First-principles data

Calculations on substitutional Cu on an In site near the amorphous HfO2/amorphous In2O3 interface (at a depth of 3.2 Å in amorphous In2O3 from interface 1) with TASK (remark: one site in one model; a metastable level in HSE06; the glass itself may hold the carrier; includes a wider rearrangement of the stack) yield an ε(0/-1) − E_VBM, a-In2O3 of 1.39 eV.